monoclinic Ti4Ir4SiGe3 in Pm
functional: SevenNet-l3i5 (machine-learned potential)
formation energy per atom: -0.81 eV per atom

orthorhombic YFBr2 in Immm, ultrathin sheet, 4 ML
functional: rVV10
ionisation energy: 7.43 eV

laitakarite (Bi4Se3), substitutional iron on the bismuth site (Fe_Bi) (3-fold site), dopant: Fe, 6.25%
functional: rVV10
remark: doubtful
total spin magnetic moment of the cell: 2.926 μB

Sc2ZrNiAu2Al3, (010) surface slab, t_film ≈ 12 Å, surface ∥ parent {10-10}_hex, Hg replacing the outermost Au
functional: DFT-LDA
WF: 3.16 eV

MgHf2Zr in P4mm
functional: DFT (PBEsol)
lowest zone-center optical phonon frequency (negative if imaginary): 95.24 cm^-1

monoclinic CdZn3Se4 in Cm, substitutional copper on the cadmium site (Cu_Cd), substitution level 1/4
functional: DFT (r2SCAN)
remark: doubtful: the moment doesn't fit the electron count, so bands are partly filled on this k-mesh
total spin magnetic moment of the cell: 0.777 μB
maximum site-projected spin moment: 0.270 μB

hexagonal Sc4InGeC2 in P-6m2
functional: HSE12+SOC
calculated bandgap: 0.00 eV

monoclinic ZrFe10Si2 in C2/m, neutral interstitial nitrogen atom (N_i), 26-atom host supercell
functional: r2SCAN+rVV10
N(E) within ~0.4 eV of EF: 0.540 states/eV per atom
spin polarisation near the Fermi level: -15.21 %
total spin magnetic moment of the cell: 46.73 μB
maximum site-projected spin moment: 2.830 μB

monoclinic Sc2VC2 in C2/c
functional: OFR2
N(E) within ~0.2 eV of EF: 0.518 states/eV per atom

TaFeGe in P63mc, (11-20) surface, 4.1 Å film
functional: DFT (PBEsol)
specific surface energy: 2.12 J/m²

tetragonal TiNi4Cu3 in I4/mmm
functional: hybrid DFT (HSE06)
calculated bandgap: 0.00 eV

trigonal manganese(II) fluorosulfate in P-3, ultrathin sheet, 1 layer thick
functional: HSE06+D3(BJ)
calculated bandgap: 6.32 eV

tetragonal BaVNiP2 in I-4m2
functional: DFT (PBEsol)
formation energy per atom: -0.94 eV per atom

tetragonal Co8Al in I4/mmm
functional: BLYP
N(E) within ~0.2 eV of EF: 1.039 states/eV per atom
spin polarisation near the Fermi level: -62.28 %
maximum site-projected spin moment: 1.466 μB

LaCr2Si2C in P4/mmm
functional: hybrid DFT (HSE06)
N(E) within ~0.4 eV of EF: 0.352 states/eV per atom

RuCo3Cu in R3m
functional: DFT (PBEsol)
lowest zone-center optical phonon frequency (negative if imaginary): 79.45 cm^-1